DFT results

| Formula | Space group | System | Theory | Result |
|---|---|---|---|---|
| BiHgSrNa | F-43m | (001) in-plane biaxial strain of -3% | DFT-LDA | calculated minimum direct energy gap 0.260 eV |
| Al7GaP2As6 | Pmm2 | - | PET-MAD-S 1.6 (machine-learned potential) | modulus of rigidity (Hill average) 41.72 GPa; aggregate Young's modulus Y (VRH) 104.4 GPa; Poisson's ratio (Voigt–Reuss–Hill average) 0.251; empirically estimated Vickers hardness 6.299 GPa; longitudinal wave speed c_L in a polycrystal 5.915 km s⁻¹; polycrystalline shear wave velocity 3.412 km s⁻¹ |